Computed values

r²SCAN run on InGaZnO₄ (amorphous), In atom (bonded to 5 O at 2.02 to 2.63 Å), quenched structure 7, no defects (remark: such values missed their lab check, which had only other elements; a learned potential made the glass; the sign means little, as η is near 1) finished: nuclear quadrupole interaction constant C_Q(¹¹⁵In) = 44 MHz, electric field gradient asymmetry parameter = 0.97